We ran rev-vdW-DF2 with spin-orbit coupling on a bilayer of GaSe-type GaInSe2 (Se-Ga-In-Se from the bottom) in AbbA BccB stacking (sites lettered from the bottom, anions in capitals) (remark: not checked against measurements) and found that its computed electronic band gap is 0.89 eV.
When the reaction Ta((CH3)3CN)(N(CH3)2)3(NH3)* → Ta((CH3)3CN)(N(CH3)2)2(NH3)* + N(CH3)2* on N-terminated ε-TaN(10-11) is calculated with r2SCAN+rVV10//rev-vdW-DF2 (remark: the same calculation in rev-vdW-DF2 missed its lab check; a pose with a barely broken bond is lower), the transition-state energy relative to the adsorbed reactant is 0.01 eV.
We ran r2SCAN on r2SCAN+rVV10 geometries on reacted Si2H6 (split into SiH3 (on O) and SiH3 (on La)) on clean hexagonal La$_2$O$_3$(0001) (coverage 0.83 × 10¹⁴ cm⁻²) (remark: other products may be lower) and found that its adsorption-induced vacuum level shift ΔE$_{vac}$ (relative to the surface without adsorbate) is 0.52 eV.
When an O atom (bonded to 1 Ga and 3 Zn at 1.88 to 2.05 Å) in amorphous In-Ga-Zn oxide (In:Ga:Zn = 1:1:4) (defect-free, quenched sample 6) is calculated with LAK on r2SCAN geometries (remark: such values missed their lab check; a learned potential made the glass), the C_Q(¹⁷O) is 2.64 MHz.
We ran HSE06 on lithium on the beryllium site paired with fluorine on the oxygen site in wurtzite BeO in P6$_3$mc (lowest-energy configuration for each charge state) (remark: not checked against measurements) and found that its lowest eigenvalue of the elastic dipole tensor in charge state 0 (positive for lattice expansion) is 6.6 eV, its median of the three elastic dipole tensor eigenvalues for the defect with charge 0 (positive when the crystal tends to expand) is 7.5 eV and its largest principal value of the elastic dipole tensor in charge state 0 (positive for lattice expansion) is 8.1 eV.
We ran HSE06 on V_As near the interface of Al$_2$O$_3$ with cation-terminated In$_{0.5}$Ga$_{0.5}$As(001) (4.9 Å into the In$_{0.5}$Ga$_{0.5}$As from interface 1, the upper cation-terminated (001) face of In$_{0.5}$Ga$_{0.5}$As against Al$_2$O$_3$, site bonded to 2 Ga + 2 In) (remark: one site in one model; one charge is only metastable; the defect moves or rebonds away from this site; this method missed its lab check; includes rebonding) and found that its mass-weighted displacement ΔQ between charge states -1 and -3 is 14.2 amu^½ Å.
When an In atom (bonded to 5 O; 3.46 Å from the defect) at an O vacancy (charge +2; the missing O was bonded to 2 In and 2 Zn; nearest metals In at 2.0 Å, In at 2.2 Å, Zn at 2.6 Å, Zn at 2.9 Å and Zn at 3.1 Å) in a-InGaZnO (In:Ga:Zn = 3:1:1) is calculated with LAK on r2SCAN geometries (remark: such values missed their lab check, which had only other elements; a learned potential made the glass; includes a lasting rearrangement of the glass), the ¹¹⁵In NQCC (C_Q) is 285 MHz.
When GaAlAs$_2$ (space group P-4m2) with 12.5% of the Al atoms replaced by Zn (1.4×10²¹ cm⁻³) (ordered-alloy model without spin-orbit coupling, periodic arrangement of neutral dopant atoms, undoped bulk r2SCAN cell dimensions) is calculated with HSE06 on r2SCAN geometries (remark: not checked against measurements), the Γ-valley energy relative to the conduction band minimum in the undoped host is 0.049 eV, the Δ(E$_Γ$ − E$_c$) of the Γ conduction valley on doping is -0.017 eV, the energy of the electron valley a fraction 0.94 from Γ toward M, referenced to the CBM, undoped host is 0.254 eV and the Δ(E$_{valley}$ − E$_{CBM}$) on doping for the conduction valley at fraction 0.94 from Γ toward M is 0.041 eV.